Simulation summary

crystal, symmetry, system, method, remark, top zone-centre optical mode [cm^-1], experimental value
Ga3Al2As4P, R3m, -, PET-OMat-S (machine-learned potential), without LO-TO splitting, 422, -
rocksalt strontium monosulfide, Fm-3m, +1% uniaxial strain parallel to [001], DFT-r2SCAN, without LO-TO splitting, 187, "unstrained SrS (NaCl type, Fm-3m): zone-centre TO phonon = 194 cm⁻¹"